Computed values

| formula | space group | system | theory | remark | result |
|---|---|---|---|---|---|
| c-CH2CHCHCHCHCH/Ru(10-15) | - | - | rev-vdW-DF2 | this method missed its lab check | formation energy relative to CH4(g) and H2(g) 3.74 eV |
| gaseous [Nb(NH2)5]2 | - | - | PBE0-D3(BJ) | - | total dipole moment 0.00 D; highest occupied molecular orbital (HOMO) energy -6.10 eV; computed H-L gap 4.92 eV; zero-point energy (ZPE) 686.4 kJ mol⁻¹; S°_298 594 J/(mol K); harmonic vibrational frequency of the most intense IR band 656 cm⁻¹ |
| diamond cubic Si | Fd-3m | Ni on Si's site, charge -1, spin 1/2, about Cs symmetry, nucleus: Ni with 4 Si at 2.23 to 2.27 Å, part of the defect and with the most spin | DFT-HSE06 | transition-metal guests' couplings missed their lab check; not the lowest state that a search found; the ground state is unsure; the orbital term is left out, and may be large | b(⁶¹Ni) (A∥ = a_iso + 2b) 35.1 MHz |
| amorphous multicomponent oxide with In, Ga and Zn cations in a mole ratio of 1:1:4 | - | Zn atom (bonded to 4 O at 1.95 to 2.08 Å), quenched, defect-free, sample ID 4 | HSE06 on r2SCAN geometries | such values missed their lab check; a learned potential made the glass | QCC C_Q for Zn-67 17.2 MHz |
| non-crystalline Si3N4 with 4.3 surface NH2 and 4.3 surface NH per square nanometer | - | reaction N-H* + MoO2Cl2 → N-MoO2Cl* + HCl at a full inhibitor layer of methanesulfonic acid (bound by MeSO3H + NH2* → CH3SO3* + NH3; 3.4 per nm²), less one molecule per cell,, lateral cell area 1.16 nm², under 10 Pa of gas | transition-state theory on r2SCAN+rVV10 | not checked against measurements; its edge-sharing tetrahedra may be unusually reactive; one patch of a glass that a learned potential made; the slab has a lower form; with estimated vibrations | Arrhenius activation energy E_a with the adsorbed state as initial state, T = 400 °C 1.59 eV; log10 of the pre-exponential factor for the reaction from the adsorbed state in s⁻¹ at 400 °C 13.2; log10 of the rate constant from the adsorbed state in s⁻¹ at 400 °C 1.3; log10(k_rev/s⁻¹) at 400 °C 8.1; base-10 logarithm of the reactive sticking coefficient, 400 °C -8.8 |
| HCl/AlN(10-10) with Al–F capping on every top Al and N–H capping on every top N | - | molecular adsorbate, areal density 1.08 nm⁻² | r2SCAN+rVV10 | - | distortion energy of the surface on adsorption 0.02 eV; adsorbate deformation energy 0.00 eV; adsorbate-surface interaction energy relative to the deformed fragments -0.46 eV; change in nonlocal dispersion energy on adsorption -0.13 eV; change in zero-point energy upon adsorption 0.04 eV; maximum harmonic frequency of the adsorbate 2868 cm⁻¹ |
| one copper atom on an unsupported 1T-HfS2 monolayer with two sulfur vacancies, one on each side, at the closest possible distance | - | adsorption configuration, supercell of 46 atoms excluding the adatom | r2SCAN+rVV10 | - | HOMO energy referenced to vacuum at the atom-bearing face -5.03 eV; LUMO energy relative to the vacuum level on the atom's side -4.93 eV |
| slab model of the tetragonal HfO2 (110) surface (P42/nmc, free-standing, 6 cation layers) | - | Miller indices referred to a 3.6 × 3.6 × 5.2 Å cell, NH substituted for O, 2 per 26 Å² surface cell on each side | r2SCAN on r2SCAN+rVV10 geometries | not checked against measurements | bulk energy of the parent phase with respect to monoclinic P21/c bulk 147.5 meV per cation |
| free-standing monolayer 1H-MoS2 at 2% biaxial tension with two S vacancies, one in each face and as close as possible, plus one adsorbed Na atom | - | - | HSE06+rVV10 on r2SCAN+rVV10 geometries | the same calculation in r2SCAN+rVV10 missed its lab check | adsorption energy at the most stable site, relative to the isolated atom (positive = bound) 2.71 eV; transition-state energy for penetration relative to the free atom 1.30 eV; energy relative to an adatom on the pristine sheet at its deepest site -0.88 eV; transition-state energy for passing through the sheet, relative to an adatom on the pristine sheet 3.13 eV |
| gas-phase dissociative ionization e⁻ + InMe(NHtBu) → In(NHtBu) + CH3⁺ + 2 e⁻ | - | - | ωB97M-V//ωB97X-D3(BJ) | not checked against measurements | thermochemical threshold at 0 K 10.55 eV |
| a-As2Se3 | - | reaction As-As + H2O → As-OH + H-As of one molecule with one As-As bond, at one 2.55 Å bond picked as typical, with the attacked As bonded to 2 Se and 1 As, and the leaving As to 2 Se and 1 As at angles of 101° and 103° to the bond, with the molecule beside it, before it reacts | r2SCAN+rVV10 | a learned potential made the glass | interatomic distance between the attacked and leaving arsenic atoms 2.54 angstrom; As···O separation of the attacked centre and the guest molecule's O 3.98 angstrom; separation of the migrating hydrogen from the molecule-derived oxygen 0.97 angstrom; distance of the transferred hydrogen atom from the leaving arsenic atom 4.97 angstrom |
| Ta2AlC | P6_3/mmc, No. 194 | migration of the Al vacancy, host-atom diffusion | RPBE on r2SCAN geometries | not checked against measurements; activation energies built on it missed their lab check | E_m in the (001) plane 0.64 eV |
| titanium–gold neutral-atom pair in isolation | - | lowest-lying state found, central collision (b = 0), energy in the centre-of-mass frame | scalar-relativistic PBE0 | not checked against measurements | closest-approach distance at 1 eV 1.870 angstrom; closest-approach distance at 3 eV 1.774 angstrom; closest-approach distance at 10 eV 1.583 angstrom; closest-approach distance at 30 eV 1.358 angstrom; closest-approach distance at 100 eV 1.094 angstrom; closest-approach distance at 300 eV 0.864 angstrom |
| InP (indium phosphide) | F-43m, No. 216 | under (110)[001] shear, all other stress components relaxed | DFT-r2SCAN | - | stored elastic energy under 21% shear deformation 167.7 meV per atom; stored elastic energy under 24.5% shear deformation 232.9 meV per atom; stored elastic energy under 26.2% shear deformation 275.0 meV per atom; stored elastic energy under 27.1% shear deformation 296.8 meV per atom; stored elastic energy under 28% shear deformation 335.7 meV per atom |
| first transition state in the aqueous oxidation of the Si-C bond of Si(OSiH3)3-CH3 (a cluster model of a low-k organosilicate) by H2O2 | - | 3 further explicit waters, etchant at 1 mol/L, multistep oxidation; at this point: Si-O forms and 2 H transfers | ωB97M-V/SMD//B3LYP-D4 | - | Si(central)–C(leaving) Wiberg index 0.78; central Si atomic charge (IAO) 1.75 e; IAO charge q(C) of the leaving atom -0.90 e; bond order (Wiberg) of the nascent Si–O bond 0.40 |
| Gd/Ta co-substituted Pca2₁ ZrO2 (Gd on 12.5% of cation sites, Ta on 12.5% of cation sites) | - | at zero stress, single quasirandom Zr24Gd4Ta4O64 supercell without domain walls, tensor axes: 1 long axis, 3 along P (P = 0 in fluorite) | r2SCAN+rVV10 | - | clamped-ion contribution to the piezoelectric constant e33 0.65 C m⁻²; e33, ionic part -2.79 C m⁻²; elastic constant C33 without internal-strain relaxation 419 GPa |
| α-cristobalite SiO2(101) with 4.9 Q³ silanols per nm² | - | aniline adsorbed, 1.63 nm² supercell | rev-vdW-DF2//r2SCAN+rVV10 | not checked against measurements | energy change on adsorption of the intact molecule (negative if bound) -0.77 eV |
| ZnTe (zinc telluride) | F-43m, No. 216 | substitutional Cl on the Te site | r2SCAN+rVV10 with HSE06 band edges | this method missed its lab check on levels | zero-phonon line energy E_ZPL for capture of a hole by the defect with charge -1 1.17 eV; relaxation energy for hole capture in charge state -1 0.38 eV; luminescence band width at 300 K for capture of a hole by the defect with charge -1 0.34 eV |
| amorphous multicomponent oxide with In, Ga and Zn cations in a mole ratio of 3:2:1 | - | O atom (bonded to 1 In, 1 Ga and 1 Zn; 2.28 Å from the defect) at interstitial H (charge -1; as a hydroxyl; nearest metals Zn at 2.6 Å, Ga at 2.6 Å, In at 2.8 Å, Ga at 2.9 Å and Zn at 3.3 Å) | LAK on r2SCAN geometries | such values missed their lab check; a learned potential made the glass; metals trap two of the electrons, and in HSE06 such forms are almost never as stable as charge +1; includes a lasting rearrangement of the glass | ¹⁷O quadrupolar coupling constant C_Q -3.13 MHz |
| wurtzite Al0.67Sc0.33N with O on 6.25% of the anion sites and compensating vacancies on 2.08% of the cation sites | - | stress-free, one quasi-random Al31Sc16N45O3 cell | r2SCAN+rVV10 | - | cell volume divided by the number of cation sites 23.03 Å3; c/a axial ratio 1.532; average internal structural parameter u 0.3974 |
| bridged organosilica glass (SiCOH) with 25% CH2 and 75% O bridges (simulated as Si32C16O48H32) | - | one Cl2 molecule, at the minimum-energy site of one simulation cell, centre 2.84 Å from the closest atom of the guest-free glass, closest contact Cl···O = 2.66 Å | rev-vdW-DF2 on r2SCAN+rVV10 geometries | not checked against measurements; the glass is a bond-switching model; for the intact gas, which may also react with the glass | binding energy of the dissolved species in the host (free gas as zero, negative if bound) -0.50 eV |
| surface reaction AlH3(N(CH3)3)(ads) → AlH3(ads) + N(CH3)3(ads) on Cu(111) | - | - | rev-vdW-DF2 | it probably has a faster way to split | stretched Al-N bond length in the TS geometry (bond breaking) 3.51 angstrom; rigid-slab imaginary frequency at the first-order saddle point, given as a positive number 56 cm⁻¹; Bader charge on the adsorbate in the transition state (net) 0.29 e; ZPVE correction to the forward barrier height -0.08 eV |
| wurtzite AlN with Ca on 8.33% of the cation sites and O on 8.33% of the anion sites | - | stress-free, one quasi-random Al44Ca4N44O4 cell, single domain | r2SCAN+rVV10 | - | clamped-ion contribution to the piezoelectric constant e33 -0.40 C m⁻²; e33, ionic part 2.06 C m⁻²; elastic constant C33 without internal-strain relaxation 427 GPa |
| aqueous [FeCl2(OH)(H2O)]⁻ | - | distorted tetrahedral, quintet | B3LYP-D4/C-PCM with no outer waters | - | O–H bond length for the most positively charged H 0.971 angstrom; zero-point vibrational energy 98.3 kJ mol⁻¹; coordination number of Fe 4 |
| *Ni(PF3)4 → *Ni(PF3)3 + *PF3 on the Si-terminated (111) facet of NiSi2 | - | - | harmonic transition-state theory on RPBE//rev-vdW-DF2 | only an estimate, as no saddle converged; the reactant is unbound in this method, so this means little | log10 k_f(200 °C) in s⁻¹ -4.9; log10 k_f(300 °C) in s⁻¹ -1.8; log10 k_f(400 °C) in s⁻¹ 0.4 |
| zinc-blende silicon carbide | - | carbon–silicon divacancy (V_C–V_Si), 3C polytype, charge +1, spin 3/2, about C3v symmetry, nucleus: Si with 4 C at 1.88 to 1.89 Å, 4.61 Å from the atom with the most spin, mean of 6 alike | PBEsol on HSE06 geometries | a state with opposed spins is lower; not HSE06's ground state | ∫(ρ↑ − ρ↓) dV over the atom's Voronoi cell 0.008 electrons |
| gas-phase reaction CrO2Cl2 → CrOCl2 + O | - | - | ωB97M(2)//PBE0-D3(BJ) | not checked against measurements; far from the other functionals | reaction enthalpy for bond cleavage at 298 K 504.9 kJ mol⁻¹ |
| TiAs (titanium arsenide) | P6_3/mmc, No. 194 | r2SCAN-relaxed structure | PBEsol + Boltzmann transport with a constant relaxation time | the same calculation in r2SCAN missed its lab check on Hall coefficients for a constant mean free path | normal Hall coefficient at 295 K (low field along a, negative for n-type conduction) -1.15 ×10⁻¹⁰ m³/C; initial slope dρ_H/dB of the ordinary Hall resistivity at 295 K for B ∥ c (negative if electron-like) -2.92 ×10⁻¹⁰ m³/C; orientationally averaged weak-field ordinary Hall coefficient at 295 K -1.74 ×10⁻¹⁰ m³/C |
| amorphous multicomponent oxide with In, Ga and Zn cations in a mole ratio of 2:1:1 | - | Zn atom (bonded to 4 O at 1.95 to 2.03 Å), quenched, defect-free, sample ID 1 | LAK on r2SCAN geometries | such values missed their lab check; a learned potential made the glass | QCC C_Q for Zn-67 -20.5 MHz |
| polar orthorhombic (Pca21) ZrO2 with La on 6.25% of the cation sites, Ga on 6.25% of the cation sites and compensating vacancies on 3.12% of the O sites | - | stress-free, one quasi-random Zr28La2Ga2O62 cell, single domain, axis 1 the long one and 3 along the polarization as counted from fluorite | r2SCAN+rVV10 | not checked against measurements; the polar phase is strongly distorted | second-order elastic constant C11 280 GPa; second-order elastic constant C22 353 GPa; second-order elastic constant C33 362 GPa; second-order elastic constant C23 131 GPa; second-order elastic constant C13 97 GPa; second-order elastic constant C12 129 GPa |
| C2H2* → 2 CH* on Co(0001) | - | - | rev-vdW-DF2 | this method missed its lab check | E_a from the adsorbed reactant 1.21 eV; energy of the activated complex relative to the reactant in the gas phase -1.73 eV |
| gas-phase reaction ZnMe(NC4H8) → ZnMe + NC4H8 | - | NC4H8: pyrrolidino | a collision-limit estimate on r2SCAN-D4//PBE0-D3(BJ) | not checked against measurements | log₁₀ of the upper-bound high-pressure-limit rate coefficient in s⁻¹ at 200 °C -10.6; log₁₀ of the upper-bound high-pressure-limit rate coefficient in s⁻¹ at 300 °C -5.6; log₁₀ of the upper-bound high-pressure-limit rate coefficient in s⁻¹ at 400 °C -2.0 |